| Compound | Symmetry | Case | measured | Method | Remark | Highest-frequency Γ mode without LO–TO splitting [cm⁻¹] |
|---|---|---|---|---|---|---|
| tetragonal K₂TaSbO₆ | P4/mmm | - | - | PBEsol | without LO-TO splitting | 808 |
| SbAsSe₂Te | - | ultrathin sheet | - | PBEsol | without LO-TO splitting | 221 |
| CsNaAu2 | P4/mmm | - | - | PET-OMat-S (machine-learned potential) | without LO-TO splitting | 142 |
| hexagonal Fe₇Ni | P6̄m2 | - | - | MEAM (force field) | without LO-TO splitting | 262 |
| GaB2N2P | P3m1 | - | - | PBEsol | without LO-TO splitting | 993 |
| orthorhombic FeCoPdNi | Pmm2 | - | - | MACE-MPA-0 (machine-learned potential) | without LO-TO splitting | 238 |
| clausthalite (lead monoselenide) | - | - | zone-centre TO phonon = 44 cm⁻¹ (300 K) | PW91 | without LO-TO splitting | 31 |
| orthorhombic CdHgPCl | Pmm2 | +2.4% (010) biaxial strain, out-of-plane dimension fixed | - | MACE-MPA-0 (machine-learned potential) | without LO-TO splitting | 369 |
| TaVS5 | I4mm | - | - | PET-OMat-S (machine-learned potential) | without LO-TO splitting | 475 |
| cubic tungsten dinitride | Fd3̄m | +1.5% strain applied along the [001] axis | - | PBE | without LO-TO splitting | 1206 |
| monoclinic ScInTe₂Se | P2/m | - | - | PBEsol | without LO-TO splitting | 210 |
| Zr2Fe | I4/mcm | - | - | LDA | without LO-TO splitting | 263 |